DFT results

## 4H-SiC, P substitutional on Si, 4H polytype, quasi-cubic (k) Si site, charge +1, no free-carrier scattering, 1e20 defects/cm³, averaged over directions
HSE06 (partly with r2SCAN force constants) + T-matrix and Boltzmann transport results
remark: the same calculation in r2SCAN missed its lab check on dopants that give free carriers; the defect's scattering is probably a little low
decrease in the lattice contribution to the thermal conductivity at 300 K: 4.1 %
defect-induced thermal resistivity at 300 K: 0.091 m K/kW